DFT-HSE06 predicts that the Pt_{Al} defect in ordered Ga0.75Al0.25P in P-43m, No. 215 (ordered alloy) (remark: a lower state may be missing; a charge may not be stable) has a spectral width of the emission at T = 300 K (e⁻ capture, initial q = 0) of 0.26 eV.
DFT-HSE06 gives the Ge_{S} defect in ordered ZnSe0.25S0.75 in P-43m, No. 215 (ordered alloy) a PL FWHM (300 K, hole capture, initial charge -1) of 0.38 eV.
DD-RSH-CAM predicts that the Mn_{Ge} defect in cristobalite-like GeSe2 in I-42d, No. 122 (remark: this method missed its lab check on levels) has a spectral width of the emission at T = 300 K (e⁻ capture, initial q = -1) of 0.22 eV.
DFT-HSE06 predicts that the Sc_{Zn} defect in ordered Mg0.5Zn0.5Se in P-4m2, No. 115 (ordered alloy) (remark: this method missed its lab check on levels) has a PL FWHM (300 K, hole capture, initial charge 0) of 0.31 eV.